Computed values

Task: estimate the r2SCAN+rVV10 result for H2 adsorbed on a full inhibitor layer of 3-hexyne (bound by hexyne → C6H9* + H*; 2.6 per nm²) on bare C54-phase TiSi2(001) (1.57 nm² cell) (remark: the slab has a lower form).
Answer: shift in the slab cell's dipole moment caused by adsorption (positive end towards vacuum counted as positive) -0.03 e Å, change in work function upon adsorption 0.04 eV, zero-point energy correction to the adsorption energy 0.14 eV and harmonic ΔS of adsorption at 250 °C and 1 bar -120 J/(mol K)

Q: What does transition-state theory on r2SCAN+rVV10 give for the reaction Ru(dmbd)(CO)3 → Ru(dmbd)(CO)2* + CO* (Ru(dmbd)(CO)3 = tricarbonyl(2,3-dimethylbutadiene)ruthenium) on pristine W-terminated WC(0001) surface (0.88 nm² cell, gas at 10 Pa) (remark: this method missed its lab check on sticking probabilities; a lower path may exist; other bonds change too; the product can fall back, so it assumes a further step that takes 1 s)?
A: The log10 of the site-normalized net reaction rate in s⁻¹ at 150 °C, with competing channels neglected is -2.4, the log10 of the site-normalized net reaction rate in s⁻¹ at 250 °C, with competing channels neglected is -1.8, the log10 of the site-normalized net reaction rate in s⁻¹ at 350 °C, with competing channels neglected is -1.4 and the log10 of the site-normalized net reaction rate in s⁻¹ at 450 °C, with competing channels neglected is -1.0.